When the reaction O-H* + HfI4 → O-HfI3* + HI at a full inhibitor layer of (dimethylamino)trimethylsilane (bound by SiMe3(NMe2) + H* → SiC3H9* + C2H7N; 2.5 per nm²) on a-HfO2 with an OH site density of 6.7 sites/nm² (1.19 nm² supercell, gas pressure 10 Pa) is calculated with transition-state theory on r²SCAN+rVV10 (remark: not checked against measurements; one patch of a glass that a learned potential made; with estimated vibrations), the Arrhenius activation energy referenced to the adsorbed state at 250 °C is 1.44 eV, the log10 of the backward rate constant (s⁻¹) at 250 °C is 0.1, the Arrhenius desorption energy E_des of the gaseous product, T = 250 °C is 0.33 eV and the log10 of the prefactor of desorption of the gaseous product in s⁻¹ at 250 °C is 15.5. We ran r²SCAN+rVV10 on tricarbonyl(trimethylenemethane)ruthenium adsorbed on a full inhibitor layer of 1-hexene (bound by BuCHCH2 → C6H11* + ½ H2; 4.4 per nm²) on bare Ru(0001) (1.57 nm² cell) (remark: not checked against measurements) and found that its molecular E_ads, negative for exothermic adsorption is -0.55 eV. When the reaction [C7H5O2]* + Ru(tmm)(CO)3 → [C7H5O2]Ru(tmm)(CO)2* + CO (Ru(tmm)(CO)3 = tricarbonyl(trimethylenemethane)ruthenium) at a full inhibitor layer of benzoic acid (bound by PhCOOH + OH* → C7H5O2* + H2O; 3.4 per nm²), less one molecule per cell, on a-SiO2 with an OH site density of 4.1 sites/nm² (slab cell with a surface area of 1.45 nm²) is calculated with rev-vdW-DF2//r²SCAN+rVV10 (remark: not checked against measurements; one patch of a glass that a learned potential made; the slab has a lower form), the reaction energy before product desorption, relative to the separated reactants is 0.60 eV and the ΔE_rxn (separated reactants → separated products) is 0.72 eV. We ran optB88-vdW//r²SCAN+rVV10 on the reaction MoF6 → MoF5* + F* (opening one of the surface's Si-N bonds) on β-Si3N4(0001) slab with coverages of 6.0 nm⁻² for Si-H and 6.0 nm⁻² for NH (slab cell with a surface area of 1.50 nm²) (remark: not checked against measurements) and found that its reaction energy before product desorption, relative to the separated reactants is 0.12 eV. When the reaction Hf(NMe2)4 → C8H23HfN4* + H* (by C-H scission, on the surface's metal atoms; Hf(NMe2)4 = tetrakis(dimethylamido)hafnium) at a full inhibitor layer of aniline (bound by aniline → C6H6N* + ½ H2; 3.9 per nm²), less one molecule per cell, on Mo(110), with half a layer of O in threefold hollows (2×1) (1.82 nm² cell, gas at 10 Pa) is calculated with transition-state theory on rev-vdW-DF2//r²SCAN+rVV10 (remark: not checked against measurements; with estimated vibrations), the Arrhenius activation energy referenced to the adsorbed state at 250 °C is 0.58 eV, the log k (base 10, k in s⁻¹) for the surface reaction from the adsorbed state at 250 °C is 2.2, the log10 of the backward rate constant (s⁻¹) at 250 °C is 10.0 and the log10 of the fraction of impinging molecules that react at 250 °C is -11.0. When the initial uptake of (cyclopentadienyl)trimethoxohafnium with no inhibitor on bare Cu(111) vs. a-Al2O3 (7.2 OH/nm²) (precursor supplied at 10 Pa) is calculated with transition-state theory on rev-vdW-DF2//r²SCAN+rVV10 (no better than guessing on published processes) (remark: this method missed its lab check on sticking probabilities; first steps on ideal surfaces, not a film's selectivity; one patch of a glass that a learned potential made; the limits are for a further step that takes 1 s or no time; the slab has a lower form; this approach missed its lab check on selectivity), the lower limit of log10 of the uptake-rate ratio Cu(111)/Al2O3 at 350 °C is -8.4. When the reaction MoCl5 → MoCl4* + Cl* at a full inhibitor layer of 1,2-ethanedithiol (bound by ethanedithiol → C2H5S2* + ½ H2; 3.4 per nm²) on clean TiN (100) facet (slab cell with a surface area of 1.78 nm²) is calculated with optB88-vdW//r²SCAN+rVV10 (remark: not checked against measurements; other bonds change too; the inhibitors move aside, over an unknown barrier; the reference layer relaxed to a lower form; the top may be a constrained point on the way into the layer), the transition-state energy relative to the separated reactants is -1.29 eV and the shift of the transition-state energy by the inhibitor, inhibited less uninhibited surface, each at its best site is 3.78 eV. We ran r²SCAN+rVV10 on the reaction O-[C5H10F3Si]* + MoCl5 → O-MoCl4* + [C5H10F3Si]Cl at a full inhibitor layer of (dimethylamino)dimethyl(3,3,3-trifluoropropyl)silane (bound by SiMe2(C2H4CF3)(NMe2) + H* → SiC5H10F3* + C2H7N; 1.8 per nm²) on a-Al2O3 with an OH site density of 7.2 sites/nm² (slab cell with a surface area of 1.11 nm²) (remark: not checked against measurements; a higher saddle may lie on the way; an unconfirmed saddle; one patch of a glass that a learned potential made; other bonds change too; the slab has a lower form) and found that its transition-state energy relative to the separated reactants is 0.44 eV and its ΔE‡ (from the adsorbed state) is 1.30 eV. When tricarbonyl(trimethylenemethane)ruthenium adsorbed on a full inhibitor layer of diethyl sulfide (bound by Et2S → C4H9S* + ½ H2; 2.7 per nm²), less one molecule per cell, on bare Cu(111) (1.48 nm² cell, gas at 10 Pa) is calculated with transition-state theory on optB88-vdW//r²SCAN+rVV10 (remark: not checked against measurements; the inhibitors move aside, over an unknown barrier; with estimated vibrations), the log₁₀ of the equilibrium fractional surface coverage of the undissociated molecule at 250 °C, reactions excluded is -11.3. When bis(ethylcyclopentadienyl)ruthenium adsorbed on OH-terminated hexagonal La2O3(0001) at a coverage of 10.0 OH nm⁻² (slab cell with a surface area of 1.20 nm²) is calculated with transition-state theory on rev-vdW-DF2//r²SCAN+rVV10 (remark: not checked against measurements; the slab has a lower form; the surface has many forms, and lower ones may exist), the Ea(molecular desorption, 250 °C) in the Arrhenius rate law is 0.70 eV, the decadic logarithm of the molecular desorption rate constant in s⁻¹ at 150 °C is 9.4, the decadic logarithm of the molecular desorption rate constant in s⁻¹ at 250 °C is 11.0, the decadic logarithm of the molecular desorption rate constant in s⁻¹ at 350 °C is 12.0 and the decadic logarithm of the molecular desorption rate constant in s⁻¹ at 450 °C is 12.8. When MoO2Br2 adsorbed on a full inhibitor layer of aniline (bound by aniline → C6H6N* + ½ H2; 2.7 per nm²), less one molecule per cell, on pristine W(110) (slab cell with a surface area of 1.48 nm²) is calculated with transition-state theory on optB88-vdW//r²SCAN+rVV10 (remark: not checked against measurements; with estimated vibrations), the Ea(molecular desorption, 400 °C) in the Arrhenius rate law is 5.24 eV, the decadic logarithm of the molecular desorption rate constant in s⁻¹ at 250 °C is -31.4, the decadic logarithm of the molecular desorption rate constant in s⁻¹ at 400 °C is -20.1 and the decadic logarithm of the molecular desorption rate constant in s⁻¹ at 550 °C is -13.0. We ran r²SCAN+rVV10 on bis(cyclopentadienyl)ruthenium adsorbed on pristine Ir(111) (slab cell with a surface area of 1.02 nm²) (remark: crowded by its periodic images; the adsorbed molecule has a nearly broken bond) and found that its molecular E_ads, negative for exothermic adsorption is -2.46 eV. We ran HSE06-D3(BJ)//r²SCAN+rVV10 on HfCl4 adsorbed on a full inhibitor layer of acetylacetone (enol) (bound by Hacac + OH* → C5H7O2* + H2O; 2.8 per nm²), less one molecule per cell, on model native oxide of Cu: Cu2O(100), bridging OH coverage 5.6 per nm² (slab cell with a surface area of 1.43 nm²) (remark: not checked against measurements) and found that its molecular E_ads, negative for exothermic adsorption is -2.16 eV. When the reaction MoOCl3* + H2 → MoHOCl2* + HCl on amorphous TiO2 with 4.1 OH nm⁻² after the reaction O-H* + MoOCl4 → O-MoOCl3* + HCl (1.46 nm² supercell, gas pressure 10 Pa) is calculated with transition-state theory on optB88-vdW//r²SCAN+rVV10 (remark: not checked against measurements; an unconfirmed saddle; one patch of a glass that a learned potential made; with estimated vibrations), the log₁₀ of the net reaction rate per surface site (s⁻¹) at 150 °C, side reactions ignored is -6.6, the log₁₀ of the net reaction rate per surface site (s⁻¹) at 250 °C, side reactions ignored is -4.3, the log₁₀ of the net reaction rate per surface site (s⁻¹) at 350 °C, side reactions ignored is -2.8 and the log₁₀ of the net reaction rate per surface site (s⁻¹) at 450 °C, side reactions ignored is -1.7. When bis(cyclopentadienyl)cobalt adsorbed on Ru(0001) surface covered by disordered RuO2 with 3.8 OH/nm² (Ru native-oxide model) (slab cell with a surface area of 1.57 nm²) is calculated with r²SCAN+rVV10 (remark: not checked against measurements; crowded by its periodic images; one patch of a glass that a learned potential made; the adsorbed molecule is an ion), the molecular E_ads, negative for exothermic adsorption is -2.33 eV. When tetrakis(dimethylamido)hafnium adsorbed on a full inhibitor layer of 3-hexyne (bound by hexyne + H* → C6H11*; 2.7 per nm²), less one molecule per cell, on model native oxide of Mo: a-MoO3, 4.1 OH nm⁻² (slab cell with a surface area of 1.46 nm²) is calculated with transition-state theory on rev-vdW-DF2//r²SCAN+rVV10 (remark: not checked against measurements; one patch of a glass that a learned potential made; with estimated vibrations), the Ea(molecular desorption, 250 °C) in the Arrhenius rate law is 0.83 eV, the decadic logarithm of the molecular desorption rate constant in s⁻¹ at 150 °C is 9.2, the decadic logarithm of the molecular desorption rate constant in s⁻¹ at 250 °C is 11.1 and the decadic logarithm of the molecular desorption rate constant in s⁻¹ at 350 °C is 12.4. We ran transition-state theory on optB88-vdW//r²SCAN+rVV10 on methoxo(methyl)bis(methylcyclopentadienyl)hafnium adsorbed on 4H-SiC(0001) slab with every top-layer silicon atom terminated by one hydrogen atom (slab cell with a surface area of 0.98 nm²) (remark: not checked against measurements; on the hexagonally stacked one of this polytype's two terraces) and found that its decadic logarithm of the molecular desorption rate constant in s⁻¹ at 150 °C is 9.0, its decadic logarithm of the molecular desorption rate constant in s⁻¹ at 250 °C is 10.8, its decadic logarithm of the molecular desorption rate constant in s⁻¹ at 350 °C is 11.9 and its decadic logarithm of the molecular desorption rate constant in s⁻¹ at 450 °C is 12.7. We ran r²SCAN+rVV10 on the reaction Si(nPr)(OMe)3 → C6H15O3Si* + H* (by C-H scission; Si(nPr)(OMe)3 = trimethoxy(propyl)silane) on bare Co(0001) (1.47 nm² cell) and found that its QTAIM charge of the reacting Co atom at the transition state is 0.08 e, its QTAIM charge of the reacting C atom at the transition state is -0.98 e and its QTAIM charge of the reacting H atom at the transition state is -0.15 e.